Calculated properties

| crystal | symmetry | system | theory | result |
|---|---|---|---|---|
| BaZrPd2Sb2 | P-3m1 | +3% biaxial strain in the (0001) plane, other dimensions held | HSE06 | near-Fermi-level density of states (DOS, window half-width ≈ 0.2 eV) 0.261 states/eV per atom |
| Ir2Ga2Sn | P-3m1 | - | HSE06 | formation energy -0.4 eV atom⁻¹ |